Calculated properties

With r2SCAN, we obtain for F₆InLiSn (space group Pc) an atomic volume of 15.3 Å^3/atom.

Calculations on B₂S₂Se (space group P2₁/m) with r2SCAN+rVV10 yield a calculated smallest valence-to-conduction band separation at the same k-point of 2.03 eV.

Calculations on L12 Co₃Nb (space group Pm3̄m) (nonmagnetic calculation) with r2SCAN yield a modulus of elasticity in shear of 147 GPa and an E of 371 GPa.

Calculations on SrNb2O6 (space group Pmm2) with r2SCAN yield a heat of formation of -3.09 eV atom⁻¹.